HSE03 run on hcp Cu [P63/mmc] finished: electronic DOS in a window of about ±0.2 eV centered on the Fermi energy = 0.260 states/eV per atom, ⟨v_F⟩ = 12.66 10⁵ m/s, ΔE vs. FCC = 10.40 meV atom⁻¹
DFT-r2SCAN run on Co1 Hf4 Ni3 [Pmmm, #47] (remark: doubtful: it includes the strain energy of another functional's geometry) finished: formation enthalpy = -0.38 eV/atom
PET-OMat-S (machine-learned potential) run on Cu1 Hf1 Sn1 [P63/mmc, #194] finished: minimum optical phonon frequency ω_min at the Γ point (imaginary modes negative) = -89.91 cm⁻¹
PBEsol+U run on Ni1 O2 Zn1 [Pmmm, #47] finished: maximum local spin moment = 1.742 Bohr magnetons
HISS run on C4H8N2S2 [C2/c, #15], at 4 GPa (remark: doubtful) finished: directionally averaged hole effective mass (harmonic mean) = 2.863 m₀
DFT-PBEsol run on Au1 Br4 K1 Rb1 [Pmmm, #47] finished: electronic DOS in a window of about ±0.2 eV centered on the Fermi energy = 0.363 states/eV per atom
DFT-r2SCAN run on Ir1 La4 S2 Se1 [P2/m, #10], +1.2% [001] uniaxial strain finished: electronic DOS in a window of about ±0.2 eV centered on the Fermi energy = 0.687 states/eV per atom, E(ε) − E(0) = 0.832 meV atom⁻¹, longitudinal stress in uniaxial tension (+) or compression (−) = 0.914 GPa
PET-OMat-S (machine-learned potential) run on Co2 Fe1 Ni1 Pt4 [P2/m, #10] finished: V/N = 13.3 Å³/atom